GGA-PBE run on B2 ClK (Pm-3m) finished: lattice constant a = 3.818 Å, density = 2.224 g/cm³, mean distance to the nearest neighbour = 3.306 Å, mean distance from K to its 8 nearest neighbours = 3.306 Å; vs lab value: ClK (sylvine, Fm-3m): density = 1.984 g/cm³
DFT-LDA run on WSSe, sheet (remark: doubtful) finished: ionization energy = 5.33 eV
PET-OMAD-S (machine-learned potential) run on Ga2AlBP4 (Pm) finished: formation energy = -0.31 eV/atom
optB86b-vdW run on hexagonal MoS4W (P-6m2) (remark: doubtful: it includes the strain energy of another functional's geometry) finished: formation energy = -1.02 eV/atom
PW91 run on PtClBr, sheet, two layers, turned 180°, Br over Pt (remark: doubtful) finished: work function = 5.32 eV
HSEsol run on rhombohedral BrClLi2 (R-3m), 1:1 superlattice finished: theoretical band gap = 6.07 eV
HSE06@PBE run on GaInSeTe, 2D slab finished: theoretical smallest direct gap = 2.419 eV
r²SCAN run on orthorhombic GeRh2Si (Pmc2_1), 1:1 superlattice finished: volume = 14.3 Å³/atom
PET-OMAD-S+D3(BJ) (machine-learned potential) run on In2S3, 2D slab, bilayer, parallel stacking, S over S finished: binding energy of the two layers = 0.323 J/m²
rSCAN run on PtPdTe2Se2 (P2/m), 1 + 1 superlattice finished: density of states within about 0.4 eV of the Fermi level = 0.376 states/eV per atom
r²SCAN run on TiTaWVC2 (Pm), 2 + 2 superlattice finished: volume = 12.5 Å³/atom
GGA-PBEsol run on trigonal Ge2SiSn (P3m1) finished: lattice constant a = 4.114 Å, lattice constant c = 6.788 Å, density = 4.875 g/cm³, mean distance to the nearest neighbour = 2.471 Å, mean distance from Sn to its 4 nearest neighbours = 2.576 Å
GGA-PBE run on tetragonal Br6CsRbSn2 (P4/mmm), 1:1 superlattice finished: theoretical band gap = 0.58 eV
AM05 run on AlGaAsSb (Pm), 2 + 2 superlattice (remark: doubtful: it includes the strain energy of another functional's geometry) finished: formation energy = -0.21 eV/atom
HSE06@PBE run on cubic HfO4Si (F-43m) finished: theoretical band gap = 6.37 eV; vs lab value: HfO4Si (amorphous): band gap = 6.0 eV
HSE06@PBE run on MgGeAsP (P-4), 2 + 2 superlattice finished: theoretical band gap = 1.95 eV